[SCAN+rVV10] SnAl2MgO6 (space group P-3m1, #164), at 3 GPa: median optical transition energy = 10.44 eV